{"compound": "WNbS₄", "space_group": "P6̄m2, No. 187", "system": "+0.5% (0001) biaxial strain", "method": "DFT (PBE)", "electronic density of states near the Fermi level (within about 0.2 eV) [states/eV per atom]": 0.420}
{"compound": "TiWO5", "space_group": "Pm", "method": "DFT (PBEsol)", "remark": "doubtful: it relaxed to a cell whose proportions differ from the given one's by over 8%", "atomic volume [Å3/atom]": 12.9}
{"compound": "zinc-blende gallium mononitride", "space_group": "F4̄3m, No. 216", "system": "biaxially strained by +1.5% in the (001) plane, cell otherwise fixed", "method": "GW (G₀W₀@PBE)", "calculated VBM–CBM gap [eV]": 2.32, "observed": "unstrained GaN (zinc-blende, F-43m): band gap = 3.27 eV (approximate value)"}
{"compound": "Ti4PtPd3Si8", "space_group": "Pm", "method": "PET-MAD-S 1.6 (machine-learned potential)", "remark": "without LO-TO splitting", "top zone-centre optical mode [cm-1]": 477}